Calculated properties

| crystal | symmetry | system | method | remark | result |
|---|---|---|---|---|---|
| molybdenite (molybdenum(IV) sulfide) | P6_3/mmc, hexagonal | Ca_Mo | r2SCAN+rVV10 with HSE06 band edges | - | transition level above valence band (0/-1) 0.28 eV; transition level below conduction band (0/-1) 1.20 eV; transition level above valence band (-1/-2) 0.78 eV; transition level below conduction band (-1/-2) 0.70 eV |
| zinc-blende silicon carbide | - | H_i-N_C complex, energetically preferred configuration in each charge state | HSE06 | the pair may not be bound; not checked against measurements | transition level above valence band (+2/0) 1.19 eV; pressure coefficient of the transition level's height above the valence band (+2/0) 0 meV/GPa; pressure coefficient of the transition level's depth below the conduction band (+2/0) -3 meV/GPa |
| Si2CN4 (silicon carbodiimide nitride) | Aea2, orthorhombic | B_N, substitutional site 8b, coordination number 1 with C ligands, mean bond length at the site 1.21 Å | r2SCAN with HSE06 band edges | the carriers may be the host's own; a charge may not be stable; the host's gap may be too narrow | transition level above valence band (-1/-2) 4.91 eV; transition level below conduction band (-1/-2) 0.86 eV |
| rutile GeO2 | P42/mnm | Ag on Ge's site, in its lowest form at each charge | DD-r2SCAN | not checked against measurements | transition level above valence band (+1/0) 1.35 eV; pressure coefficient of the transition level's height above the valence band (+1/0) 18 meV/GPa; pressure coefficient of the transition level's depth below the conduction band (+1/0) 34 meV/GPa |
| w-aluminum nitride | - | Ge_Al-C_N complex, energetically preferred configuration in each charge state | r2SCAN | not checked against measurements | transition level above valence band (+1/0) 0.46 eV; pressure coefficient of the transition level's height above the valence band (+1/0) -1 meV/GPa; pressure coefficient of the transition level's depth below the conduction band (+1/0) 43 meV/GPa |
| quartz (silicon dioxide) | P3_221, trigonal | Au_i, energetically preferred configuration in each charge state | r2SCAN | a doubtful state; not checked against measurements | transition level above valence band (+1/-1) 3.81 eV; pressure coefficient of the transition level's height above the valence band (+1/-1) 77 meV/GPa; pressure coefficient of the transition level's depth below the conduction band (+1/-1) 16 meV/GPa |
| monoclinic HfO2 | P21/c | vacancy of O, on the O site with 3 Hf neighbours at a mean 2.08 Å, net spin 0 μB at charge +2 and 1 μB at charge +1 | r2SCAN | this method missed its lab check | transition level above valence band (+2/+1) 2.85 eV; transition level below conduction band (+2/+1) 1.74 eV |
| 2H-WSe2 | P63/mmc | Be on W's site | r2SCAN+rVV10 with HSE06 band edges | a lower state may be missing | transition level above valence band (0/-1) 0.51 eV; transition level below conduction band (0/-1) 0.99 eV; transition level above valence band (-1/-2) 0.97 eV; transition level below conduction band (-1/-2) 0.53 eV |
| polar orthorhombic zirconium oxide | - | Sb_Zr | HSE06 | the host's gap may be too narrow; this method missed its lab check | transition level above valence band (+1/-1) 3.23 eV; transition level below conduction band (+1/-1) 2.30 eV |
| α-aluminium oxide | - | Os_Al, total spin moment of 2 μB in the +1 charge state and 1 μB in the 0 charge state | DD-r2SCAN | - | transition level above valence band (+1/0) 4.50 eV; transition level below conduction band (+1/0) 5.65 eV |
| orthorhombic tantalum(V) nitride | - | Ni_Ta, Wyckoff position 8f, coordinated by 6 N at 2.09 Å on average | r2SCAN with HSE06 band edges + a hydrogenic model with r2SCAN's band mass | less sure for a partly filled d or f shell; this method missed its lab check | transition level above valence band (0/-1) 0.01 eV; transition level below conduction band (0/-1) 2.27 eV |
| γ-InSe | R3m | Br on Se's site, on the 3a site with 3 In neighbours at a mean 2.65 Å | DD-RSH-CAM + a hydrogenic model with r2SCAN's band mass | this method missed its lab check | transition level above valence band (+1/0) 1.43 eV; transition level below conduction band (+1/0) 0.02 eV |